Computed values

Au (111) [Fm3̄m] on a Tm₂O₂S (0001) [P3̄m1] substrate; r²SCAN+rVV10 (remark: this method failed a lab check: work of separation); separation work 0.738 J/m^2
AlB₂ (0001) [P6/mmm] on a Cu (111) [Fm3̄m] substrate; r²SCAN+rVV10; separation work 3.17 J/m^2; minimum interfacial distance 2.06 Å; work function difference (AlB₂ minus Cu) 1.07 eV
Li (110) [Im3̄m] on a HfB₂ (112̄0) [P6/mmm] substrate, fit 4; r²SCAN+rVV10; separation work 2.80 J/m^2; minimum interfacial distance 2.24 Å; work function difference (Li minus HfB₂) -1.16 eV
YMg (110) [Pm3̄m] on a TiC (100) [Fm3̄m] substrate, fit 2; r²SCAN+rVV10; separation work 2.55 J/m^2; minimum interfacial distance 2.23 Å; work function difference (YMg minus TiC) -0.920 eV
BaWO₄ (001) [I4₁/a] on a La₂Si₂O₇ (001) [P2₁/c] substrate; r²SCAN+rVV10; separation work 1.05 J/m^2; minimum interfacial distance 2.17 Å; dipole potential step across the interface 0.481 eV
C2/m Ga2O3(100) on I-42d CdSnAs2(100); r²SCAN+rVV10; separation work 0.260 J/m^2; minimum interfacial distance 2.69 Å; dipole potential step across the interface 0.568 eV
LaTaO₄ (100) [P2₁/c] on a GaP (110) [F4̄3m] substrate; r²SCAN+rVV10; separation work 1.06 J/m^2; minimum interfacial distance 1.98 Å; dipole potential step across the interface -2.40 eV
TbPO₄ (100) [I4₁/amd] on an InSe (0001) [R3m] substrate; r²SCAN+rVV10; separation work 0.297 J/m^2; minimum interfacial distance 3.06 Å; dipole potential step across the interface -0.0177 eV
Pm-3m RuAl(110) on R-3m Bi3Se4(0001); r²SCAN+rVV10; separation work 2.00 J/m^2; minimum interfacial distance 2.44 Å; work function difference (RuAl minus Bi₃Se₄) 0.122 eV
GdScO₃ (100) [Pnma] on an YScO₃ (100) [Pnma] substrate; r²SCAN+rVV10; separation work 3.28 J/m^2; minimum interfacial distance 2.09 Å; dipole potential step across the interface 0.00112 eV
Zn₂SnO₄ (010) [Imma] [spinel (110)] on a GaSb (110) [F4̄3m] substrate; r²SCAN+rVV10; separation work 1.56 J/m^2; minimum interfacial distance 1.86 Å; dipole potential step across the interface -0.399 eV
ZnS (110) [F4̄3m] on a ZnTe (110) [F4̄3m] substrate; r²SCAN+rVV10; separation work 0.166 J/m^2; minimum interfacial distance 3.53 Å; dipole potential step across the interface 0.0315 eV
YSb (100) [Fm3̄m] on a Cu₃Al (001) [Pmmn] substrate; r²SCAN+rVV10; separation work 1.50 J/m^2; minimum interfacial distance 2.55 Å; work function difference (YSb minus Cu₃Al) -0.716 eV
Ir (111)–zircon-type ZrSiO₄ (101) interface; r²SCAN+rVV10 (remark: this method failed a lab check: a work of adhesion's change between two substrates); ideal work of separation (W_sep) 1.15 J/m^2; interfacial work of adhesion (bounded above by 2γ of the metal) 1.15 J/m^2; wetting angle θ 127 deg
PdTe (101̄0) [P6₃/mmc] on a NbRh₃ (100) [Pm3̄m] substrate; r²SCAN+rVV10; separation work 2.75 J/m^2; minimum interfacial distance 2.58 Å; work function difference (PdTe minus NbRh₃) 0.0298 eV
Li₂S (110) [Fm3̄m] on a CuInS₂ (110) [I4̄2d] substrate; r²SCAN+rVV10; separation work 1.19 J/m^2; minimum interfacial distance 2.35 Å; dipole potential step across the interface -1.12 eV